Calculated properties

ordered Hf0.5Zr0.5O2 (Pc, #7), Sc_Hf–H_i pair, polar orthorhombic phase, Hf and Zr in alternate (001) planes, charge -1, spin 1/2, about C1 symmetry, nucleus: H with 1 O at 1.00 Å, 1 Sc at 2.36 Å and 1 Hf at 2.42 Å, part of the defect, 2.6 Å from the atom with the most spin by r2SCAN on HSE06 geometries (remark: this charge is never the stable one) -> ¹H isotropic hyperfine coupling constant 16.5 MHz, ¹H dipolar hyperfine coupling T (A∥ = a_iso + 2T) 17.3 MHz, net unpaired spin inside the atomic Voronoi polyhedron 0.188 electrons
zirconium silicate (I4_1/amd, #141), H_i center, charge 0, spin 1/2, about C1 symmetry, nucleus: H with 1 O at 0.99 Å and 1 Zr at 2.53 Å, part of the defect, 2.53 Å from the atom with the most spin by DD-PBE0 on HSE06 geometries (remark: this charge is never the stable one) -> ¹H isotropic hyperfine coupling constant 6.49 MHz, ¹H dipolar hyperfine coupling T (A∥ = a_iso + 2T) 4.77 MHz, net unpaired spin inside the atomic Voronoi polyhedron 0.020 electrons
hafnon (hafnium silicate), Ti_Hf–H_i pair, charge 0, spin 1/2, about C1 symmetry, nucleus: H with 1 O at 0.98 Å, part of the defect, 2.42 Å from the atom with the most spin by PBEsol on HSE06 geometries -> ¹H isotropic hyperfine coupling constant 1.78 MHz, ¹H dipolar hyperfine coupling T (A∥ = a_iso + 2T) 6.00 MHz, net unpaired spin inside the atomic Voronoi polyhedron 0.011 electrons
hexagonal lanthanum oxide (P-3m1, #164), Ge_La–H_i pair, charge +1, spin 1/2, about Cs symmetry, nucleus: H with 1 O at 0.98 Å and 4 La at 2.88 to 2.91 Å, part of the defect, 2.31 Å from the atom with the most spin by DD-PBE0 on HSE06 geometries (remark: this charge is never the stable one) -> ¹H isotropic hyperfine coupling constant -3.92 MHz, ¹H dipolar hyperfine coupling T (A∥ = a_iso + 2T) 11.5 MHz, net unpaired spin inside the atomic Voronoi polyhedron 0.103 electrons
beta-gallium oxide (C2/m, #12), Ti_Ga–H_i pair, charge +1, spin 1/2, on the Ga site with 6 O at a mean 2.00 Å, about C1 symmetry, nucleus: H with 1 O at 0.98 Å, part of the defect, 2.86 Å from the atom with the most spin by PBEsol on HSE06 geometries -> ¹H isotropic hyperfine coupling constant 0.13 MHz, ¹H dipolar hyperfine coupling T (A∥ = a_iso + 2T) 2.78 MHz, net unpaired spin inside the atomic Voronoi polyhedron 0.002 electrons
zinc-blende gallium arsenide, Si_Ga–H_i pair, charge +1, spin 1/2, about C3v symmetry, nucleus: H with 1 Si at 1.54 Å and 1 As at 1.86 Å, part of the defect, 1.86 Å from the atom with the most spin by r2SCAN on HSE06 geometries (remark: this charge is never the stable one) -> ¹H isotropic hyperfine coupling constant -42.0 MHz, ¹H dipolar hyperfine coupling T (A∥ = a_iso + 2T) 21.6 MHz, net unpaired spin inside the atomic Voronoi polyhedron 0.134 electrons
cubic gallium phosphide, Si_Ga–H_i pair, charge +1, spin 1/2, about C3v symmetry, nucleus: H with 1 P at 1.62 Å and 1 Si at 1.63 Å, part of the defect, 1.62 Å from the atom with the most spin by PBEsol on HSE06 geometries (remark: this charge is never the stable one) -> ¹H isotropic hyperfine coupling constant -23.4 MHz, ¹H dipolar hyperfine coupling T (A∥ = a_iso + 2T) 22.6 MHz, net unpaired spin inside the atomic Voronoi polyhedron 0.140 electrons
alpha-quartz germanium dioxide, F_O–H_i pair, charge +1, spin 1/2, about C1 symmetry, nucleus: H with 1 O at 0.99 Å, part of the defect, 2.47 Å from the atom with the most spin by DD-PBE0 on HSE06 geometries (remark: this charge is never the stable one) -> ¹H isotropic hyperfine coupling constant 8.49 MHz, ¹H dipolar hyperfine coupling T (A∥ = a_iso + 2T) 4.45 MHz, net unpaired spin inside the atomic Voronoi polyhedron 0.009 electrons
alpha-alumina, Zn_Al–H_i pair, charge +1, spin 1/2, about C1 symmetry, nucleus: H with 1 O at 0.99 Å, part of the defect, 2.52 Å from the atom with the most spin by PBEsol on HSE06 geometries -> ¹H isotropic hyperfine coupling constant 0.26 MHz, ¹H dipolar hyperfine coupling T (A∥ = a_iso + 2T) 2.19 MHz, net unpaired spin inside the atomic Voronoi polyhedron 0.000 electrons
anatase titanium dioxide, Al_Ti–H_i pair, charge +1, spin 1/2, about Cs symmetry, nucleus: H with 1 O at 0.98 Å, part of the defect, 3.83 Å from the atom with the most spin by DD-PBE0 on HSE06 geometries (remark: a lower, rearranged state exists) -> ¹H isotropic hyperfine coupling constant -0.41 MHz, ¹H dipolar hyperfine coupling T (A∥ = a_iso + 2T) 1.17 MHz, net unpaired spin inside the atomic Voronoi polyhedron 0.000 electrons
cassiterite (tin dioxide), In_Sn–H_i pair, charge +1, spin 1/2, about C1 symmetry, nucleus: H with 1 O at 0.98 Å, part of the defect, 3.47 Å from the atom with the most spin by r2SCAN on HSE06 geometries -> ¹H isotropic hyperfine coupling constant 0.13 MHz, ¹H dipolar hyperfine coupling T (A∥ = a_iso + 2T) 1.25 MHz, net unpaired spin inside the atomic Voronoi polyhedron 0.000 electrons